First-principles data

monoclinic Sr4AuIn (space group C2/c) by r2SCAN meta-GGA => N_4d(EF) of Sr in states/(eV·Sr atom) 0.68, N_5d(EF) of Au in states/(eV·Au atom) 0.029, N_5s(EF) of In in states/(eV·In atom) 0.034, N_5p(EF) of In in states/(eV·In atom) 1.18
hexagonal Fe (space group P6_3/mmc) by r2SCAN meta-GGA => N_3d(EF) of Fe in states/(eV·Fe atom) 0.62
monoclinic Ti2V5Mo2 (space group C2/m) by r2SCAN meta-GGA => N_3d(EF) of Ti in states/(eV·Ti atom) 0.89, N_3d(EF) of V in states/(eV·V atom) 1.03, N_4d(EF) of Mo in states/(eV·Mo atom) 0.54
orthorhombic Pd2PtCd (space group Cmmm) by r2SCAN meta-GGA => N_4d(EF) of Pd in states/(eV·Pd atom) 0.52, N_5d(EF) of Pt in states/(eV·Pt atom) 1.03, N_4d(EF) of Cd in states/(eV·Cd atom) 0.007
MgIrPd2B (space group P4/mmm) by r2SCAN meta-GGA => N_5d(EF) of Ir in states/(eV·Ir atom) 0.14, N_4d(EF) of Pd in states/(eV·Pd atom) 0.097, N_2p(EF) of B in states/(eV·B atom) 0.042
tetragonal CaTiIr2Si (space group I-4m2) by r2SCAN meta-GGA => N_3d(EF) of Ca in states/(eV·Ca atom) 0.50, N_3d(EF) of Ti in states/(eV·Ti atom) 0.84, N_5d(EF) of Ir in states/(eV·Ir atom) 0.35, N_3p(EF) of Si in states/(eV·Si atom) 0.52
tetragonal VCo15Ni4 (space group P4/mmm) by r2SCAN meta-GGA => N_3d(EF) of V in states/(eV·V atom) 0.75, N_3d(EF) of Co in states/(eV·Co atom) 0.78, N_3d(EF) of Ni in states/(eV·Ni atom) 0.71
tetragonal YScRhPt (space group P4mm) by r2SCAN meta-GGA => N_4d(EF) of Y in states/(eV·Y atom) 0.38, N_3d(EF) of Sc in states/(eV·Sc atom) 0.42, N_4d(EF) of Rh in states/(eV·Rh atom) 0.47, N_5d(EF) of Pt in states/(eV·Pt atom) 0.20